According to RPBE on r2SCAN geometries, V impurity in trigonal Ta2N (P-31m) (chemical potentials bounded by the elemental phases or spontaneous vacancy formation, competing compounds not considered) (remark: not checked against measurements) has an equilibrium Ea for interstitial diffusion from the ground-state site, Ta-rich of 6.93 eV and an equilibrium Ea for interstitial diffusion from the ground-state site, N-rich of 8.11 eV.
According to HSE06-D3(BJ)//r2SCAN+rVV10, the ligand transfer F* + Al(CH3)3 → CH3* + AlF(CH3)2, which hands CH3 to the added Al atom (originally bonded to 5 F; already with 2 CH3 in place of as many F) on α-AlF3 (01-12) surface with one additional AlF3 unit on it (periodic surface cell, 1.92 nm² in area) (remark: not checked against measurements; other bonds change too) has a reaction energy with products still adsorbed, relative to the separated reactants of -1.06 eV.
According to collision-limit rate theory on PBE0-D3(BJ)//ωB97X-D3(BJ), the gas-phase ligand-exchange reaction YCl3 + Zn(C2H5)2 → Y(C2H5)Cl2 + Zn(C2H5)Cl (remark: not checked against measurements; no saddle was found, and the real rate may be far lower) has an upper-bound log₁₀[k∞(100 °C)/(cm³ molec⁻¹ s⁻¹)] of -17.5, an upper-bound log₁₀[k∞(200 °C)/(cm³ molec⁻¹ s⁻¹)] of -15.7, an upper-bound log₁₀[k∞(300 °C)/(cm³ molec⁻¹ s⁻¹)] of -14.5 and an upper-bound log₁₀[k∞(400 °C)/(cm³ molec⁻¹ s⁻¹)] of -13.6.
At the HSE06 on r2SCAN geometries level, a Zn atom (bonded to 5 O; 3.17 Å from the defect) at interstitial H (charge -1; as H on metal; nearest metals In at 1.8 Å, Ga at 1.9 Å, Zn at 2.5 Å, Zn at 3.2 Å and In at 3.3 Å) in amorphous multicomponent oxide with In, Ga and Zn cations in a mole ratio of 2:1:3 (remark: such values missed their lab check; a learned potential made the glass; usually not the lowest form at this charge; includes a lasting rearrangement of the glass) shows a zinc-67 quadrupolar coupling C_Q of -26.1 MHz.
According to PBEsol on HSE06 geometries, a Bi–Te defect pair (Bi_Si–Te_Si) in c-Si (charge 0, spin 1/2, about C3v symmetry, nucleus: Te with 3 Si at 2.57 to 2.58 Å and 1 Bi at 3.21 Å, part of the defect, 2.57 Å from the atom with the most spin) (remark: probably depends on the cell's size) has a Voronoi atomic spin population ρ of 0.031 electrons.
According to optB88-vdW//rev-vdW-DF2, H loss from SiH4* to give SiH3* and H* on the Si-terminated (112) facet of tetragonal-phase MoSi2 already carrying 8.1 Cl adatoms per nm² (slab area 1.24 × 10⁻¹⁴ cm² per cell) (remark: the same calculation in rev-vdW-DF2 missed its lab check on clean surfaces' barriers; the surface itself rearranges; the layer has a lower arrangement that the search missed; the layer rearranges into a higher form than its reference, and a lower one may exist; may include a further rebuilding of the surface; a lower path, on which other bonds change too, may exist) has an activation energy from the adsorbed reactant of 1.42 eV.
At the HISS level, Y-site Al (Al_Y) in cubic Y2O3 (at the Y site with 6 O neighbors (average distance 2.28 Å), spin moment 1 μB in the +1 charge state and 0 μB in the 0 charge state) (remark: this method missed its lab check) shows an ε(+/0) − Ev of 1.41 eV and an Ec − ε(+/0) of 5.01 eV.
At the transition-state theory on rev-vdW-DF2//r2SCAN+rVV10 level, the reaction OH* + NH3 → NH2* + H2O (surface group's replacement) on hydroxylated cubic bixbyite In2O3(111) with 3.4 bridging OH groups per nm² (slab model with a 1.78 nm² lateral cell) (remark: not checked against measurements; the barrier may be largely the molecule's release from another site; the products lie above the transition state) shows a log₁₀ of the first-order rate constant for reaction from the adsorbed state, in s⁻¹, at 400 °C of 5.6.
At the r2SCAN ΔSCF on r2SCAN+rVV10 geometries level, a Mo atom (bonded to 2 O and 2 Cl, and to 2 O of the surface) of intact adsorbed MoO2Cl2 on hydroxylated monoclinic HfO2(-111), with 2.3 terminal OH, 2.3 bridging OH and 2.3 H2O per nm² (coverage 0.76 per nm²) (remark: not checked against measurements; a bond of the surface opens; less sure for a transition metal in a compound) shows a ΔEB(Mo 3d5/2), initial-state part (vs. Mo bound to 2 O and 2 Cl in gas-phase MoO2Cl2) of -0.17 eV.
At the HSE06 level, Hf-site Ti (Ti_Hf) in zircon-type HfSiO4 (charge +1, spin 1/2, about C1 symmetry, nucleus: Hf with 8 O at 2.06 to 2.32 Å, 2.13 Å from the atom with the most spin) shows a Voronoi atomic spin population ρ of -0.013 electrons, a spin-up minus spin-down s occupation in the atom's PAW sphere of -0.001 electrons, a p contribution to the site's PAW-sphere spin magnetisation of -0.001 electrons and a d-orbital spin population in the atom's PAW sphere of -0.013 electrons.
According to PBEsol, the band of the rock of CH3 bonded to Si (mixed with the antisymmetric Si-C stretch of CH3 bonded to Si; the 2nd highest in wavenumber of 3 such; 2 modes per cell) at the reacting site before the step O-SiMe3* + SiCl4 → O-SiCl3* + SiMe3Cl (earlier: SiMe3(NMe2) binds at O-H and loses NMe2 as HNMe2) on α-cristobalite SiO2(101) with 4.9 single silanols per nm² (1.6 nm² cell) (remark: not checked against measurements) has a surface-normal component of the infrared intensity per cell of 0.2 km/mol.
According to rev-vdW-DF2, AbA-BcB-AbA-BcB-CaC-stacked 5L WSe2 (stacking listed bottom to top, anions in uppercase) (remark: not checked against measurements; sensitive to the choice of valence shells) has an areal binding energy per interlayer interface of 22.47 meV Å⁻².
According to PBEsol, polar orthorhombic Hf0.5Zr0.5O2 (space group Pca2_1) with 3.12% of the cations replaced by Sc and 1.56% of the anions replaced by H (mechanically free, single Zr16Hf15ScO63H SQS, monodomain, long axis as 1, polarization as 3, sign of P taken from the fluorite reference) (remark: not checked against measurements) has a piezoelectric charge coefficient (d33) of -2.1 pm/V, a piezoelectric charge coefficient (d31) of -2.3 pm/V, a piezoelectric charge coefficient (d32) of -2.5 pm/V, a piezoelectric charge coefficient (d15) of -2.7 pm/V, a piezoelectric charge coefficient (d24) of 8.2 pm/V and a d33,f piezo coefficient of a clamped thin film (c-axis direction) of -3.64 pm/V.
According to ωB97M-V/SMD//B3LYP-D4, the aqueous cleavage of the In-O bond of InF2(H2O)-OIn(OH)2(H2O) (a cluster model of In2O3) by H3PO4 (3 further explicit waters, etchant at 1 mol/L, a path on which the metal first binds the new group) (remark: this method missed its lab check; the change with temperature is unreliable; the metal has fewer neighbors than in many solids, so may react far more easily than its film; the metal may hold too few waters; ωB97M-V's barriers on metals are below measured ones; forms with a further bridge, which can be much lower, were left out) has an effective activation Gibbs energy at 80 °C (maximum rise above the lowest preceding minimum, reactants and off-path minima included) of 34.8 kJ mol⁻¹, a log10 of the per-bond transition state theory rate in s⁻¹ at 80 °C in 1 M etchant of 7.7, an effective activation Gibbs energy at 160 °C (maximum rise above the lowest preceding minimum, reactants and off-path minima included) of 36.6 kJ mol⁻¹ and a log10 of the per-bond transition state theory rate in s⁻¹ at 160 °C in 1 M etchant of 8.5.
According to ωB97M-V/SMD//B3LYP-D4 with no outer waters, [Ga(C3H4N2)2(OH)(H2O)3]²⁺(aq) (octahedral, singlet, ligand bound by 2 ring N, protonated at ring N ×2; ligand, in any protonation state: imidazole) has an IAO charge on Ga of 1.26 e, a mean intrinsic atomic orbital charge per imidazole ligand of 0.34 e, a ⟨q_IAO⟩ of the H₂O ligands of 0.21 e, a net charge of the coordinated OH group in the intrinsic atomic orbital basis of -0.56 e and an IAO partial charge of the most positively charged hydrogen atom of 0.442 e.
At the HSE06-D3//r2SCAN+rVV10 level, MoF6 adsorbed on the clean AlN(10-10) surface (intact molecule, surface coverage 1.08 nm^-2) (remark: not checked against measurements; the gap nearly closes, so it's sensitive to the cell and method; at best metastable, as a reacted form is lower in r2SCAN+rVV10) shows an adsorption energy E_ads (negative = exothermic) of -3.03 eV.
At the rev-vdW-DF2 level, Ru(CH2CHCH2)2(cod) adsorbed on Ru(0001) precovered with 7.5 NH per nm² (1.59 nm² cell, cod: 1,5-cyclooctadiene) (remark: the layer has a lower arrangement that the search missed) shows an adsorbate net charge from Bader charge analysis of -0.05 e, a ΔWF on adsorption of 0.04 eV and a wavenumber of the stiffest harmonic adsorbate mode of 3118 cm⁻¹.
According to RPBE//rev-vdW-DF2, dissociation of adsorbed Al(acac)(CH3)2 into adsorbed Al(acac)(CH3) and CH3 on Pt(111) (acac: acetylacetonate) has a transition-state energy referenced to the vapour-phase reactant of 0.79 eV.
According to HSE06, Nb-site Ir (Ir_Nb) in trigonal NbLiO3 has a PL FWHM (300 K, hole capture, initial charge -1) of 0.67 eV.
According to r2SCAN on r2SCAN+rVV10 geometries, the reaction Si-O + NH3 → Si-NH2 + H-O of one molecule with one Si-O bond in Hf2Si2O5N2 in the amorphous state (at one 1.61 Å bond picked for a low product, with the attacked Si bonded to 3 O and 1 N, and the leaving O to 1 Si and 1 Hf at an angle of 97° to the bond) (remark: barely checked against measurements; a learned potential made the glass; other bonds change too; probably about 0.2 eV too low, to judge by coupled cluster on molecules; the search is unsure in glasses with a metal; the highest of 2 saddles; includes the molecule's move from another atom, where it may react more easily) has an ETS − E(lowest state of the molecule beside the bond) of 1.42 eV.
According to r2SCAN+rVV10, a metal-ferroelectric-metal stack of (111)-oriented Pca2_1 Hf0.5Zr0.5O2 and Rh(111) electrodes at zero bias (6 cation planes thick, ordered alloy, fcc Rh strained to fit the film, abrupt single-domain model, polarization counted from cubic fluorite, with 1/2 F added for each outermost cation at its top interface, polarized toward the top interface) (remark: the same calculation in HSE06 missed its lab check; rough, as the potential in the film isn't linear; the film became distorted at an interface) has an n-type SBH (polarization away from the interface) of 2.25 eV, an electron Schottky barrier height with polarization pointing toward the interface of 2.51 eV, a Φp (P pointing away from the interface) of 2.42 eV and a hole injection barrier at the electrode to which the polarization points of 2.16 eV.
According to RPBE, an In atom at the coincidence-site interface of the (0001) face of Ru with the Al-terminated (0001) face of α-Al2O3 (0.76 nm² of interface per solute atom, surface cell ratio 3:1, relative rotation 30°, residual Al2O3 strain -1.6% / -1.6%) (remark: the same calculation in r2SCAN missed its lab check; an idealized interface, with no sites tried inside the Al2O3; the cell's two interfaces act on each other across the thin layer; a lower structure may exist; a lower, rearranged form isn't counted) has a Rice-Wang embrittlement energy per solute atom, signed negative for embrittlers and positive for cohesion enhancers, solute ending up on the Ru fracture surface of -2.53 eV.
According to LAK on r2SCAN geometries, an O atom (bonded to 3 In and 1 Zn at 2.05 to 2.35 Å) in a-In-Zn-O (cation ratio In:Zn = 5:1) (quenched structure 7, no defects) (remark: such values missed their lab check; a learned potential made the glass) has an electric quadrupole coupling constant C_Q of the O-17 nucleus of 1.84 MHz.
According to transition-state theory on RPBE with PBEsol's prefactor, Pb/Ti(0001) (single adatom) (remark: the same calculation in r2SCAN+rVV10 missed its lab check on barriers; only a scale, as the barrier is under 3 kT) has a k_hop per path along the easiest direction (T = 25 °C) of 3.5e+10 s⁻¹, a k_hop per path along the easiest direction (T = 100 °C) of 5.2e+10 s⁻¹, a k_hop per path along the easiest direction (T = 250 °C) of 8.3e+10 s⁻¹ and a k_hop per path along the easiest direction (T = 400 °C) of 1.1e+11 s⁻¹.
At the DD-PBE0 + transition-state theory with r2SCAN prefactors level, interstitial H in amorphous In-Mg oxide (In:Mg = 5:1) (145-atom sample no. 1) (remark: a learned potential made the glass; the activation energy is too high, to judge by measurements on In-Ga-Zn oxides) shows an activation energy of the defect diffusion coefficient, charge +1, 100–400 °C of 1.24 eV and a log10 of the diffusion pre-exponential factor D0 in cm²/s, charge state +1, 100 to 400 °C of -2.4.
According to HSE06 on r2SCAN geometries, an H atom (of a hydroxyl; nearest O at 0.975 and 2.99 Å; its O has Zn at 2.01 Å (which has 4 O), Zn at 2.11 Å (4 O), In at 2.21 Å (6 O)) at interstitial H (charge -1; as a hydroxyl; nearest metals In at 2.4 Å, Zn at 2.5 Å, Zn at 2.5 Å, In at 2.6 Å and Zn at 3.4 Å) in a-In-Zn-O (cation ratio In:Zn = 1:2) (remark: such values missed their lab check, which had only other elements; a learned potential made the glass; it may ionize in a larger cell; metals trap two of the electrons, and in HSE06 such forms are almost never as stable as charge +1) has a C_Q (e²qQ/h) of ²H of 0.276 MHz and a η (EFG) of 0.02.
At the r2SCAN ΔSCF level, Ti on La's site in hexagonal La2O3 (P-3m1) (charge -1, atom: O with 1 Ti at 1.99 Å and 5 La at 2.67 to 3.13 Å, 2.0 Å from the defect) (remark: such values missed their lab check; the ground state's spin is unsure) shows an oxygen 1s core-electron binding energy minus its value at the same site in the defect-free lattice of 0.41 eV, an O 1s XPS chemical shift vs. the mean of all oxygen sites in the defect-free crystal of 0.15 eV, an O 1s BE shift due to initial-state effects, relative to the same lattice site in the pristine bulk of 0.35 eV and a core-hole screening component of the oxygen 1s XPS chemical shift vs. the same crystallographic site in the defect-free crystal of 0.06 eV.
According to rev-vdW-DF2, a single Zr adatom on clean GaN(10-10) (remark: the same calculation in r2SCAN+rVV10 missed its lab check on barriers; the adatom is metastable, as it's lower once it enters or rearranges the surface; assumes that the spin changes freely along the path) has an activation energy for adatom hopping along the easiest direction of 1.619 eV and an adatom migration barrier for hopping in the second most favourable direction of 3.960 eV.
At the r2SCAN+rVV10 on r2SCAN geometries level, an extra Ti atom in amorphous Si4O5N2 (charge +2, Fermi level at mid-gap, mean over cells' lowest sites) (remark: not checked against measurements; a learned potential made the glass; charge or spin leaves the guest in some cells) shows a formation energy in the Ti-rich limit (bulk Ti reference) of 1.29 eV and a solution energy relative to a free Ti atom of -3.59 eV.
According to r2SCAN, an interstitial Y in organosilicate glass (SiCOH) where methyl groups number one-third of the Si atoms (q = +2, EF = Eg/2 above the VBM, average of the lowest-energy sites of all cells) (remark: not checked against measurements; the glass is a bond-switching model) has a formation energy in the Y-rich limit (bulk Y reference) of 0.48 eV and a solution energy relative to a free Y atom of -3.63 eV.
At the G0W0@ωB97X-D3(BJ)//ωB97X-D3(BJ) level, gaseous Te(CF3) (name: (trifluoromethyl)tellurium) (remark: not checked against measurements) shows a binding energy of occupied level 7, counted from the highest, with levels of like energy grouped of 17.0 eV, a binding energy of occupied level 8, counted from the highest, with levels of like energy grouped of 17.8 eV, a binding energy of occupied level 9, counted from the highest, with levels of like energy grouped of 18.3 eV, a binding energy of occupied level 10, counted from the highest, with levels of like energy grouped of 20.3 eV, a binding energy of occupied level 11, counted from the highest, with levels of like energy grouped of 21.0 eV and a binding energy of occupied level 12, counted from the highest, with levels of like energy grouped of 21.4 eV.
According to LAK on r2SCAN geometries, an In atom (bonded to 5 O; to 6 O without the defect; 2.43 Å from the defect) at interstitial H (charge +1; as a hydroxyl; nearest metals In at 2.4 Å, In at 2.4 Å, Ga at 2.4 Å, Zn at 2.6 Å and Zn at 3.2 Å) in amorphous multicomponent oxide with In, Ga and Zn cations in a mole ratio of 3:1:2 (remark: such values missed their lab check, which had only other elements; a learned potential made the glass; the sign means little, as η is near 1) has a ¹¹⁵In quadrupole coupling C_Q (eQV_zz/h) of 241 MHz.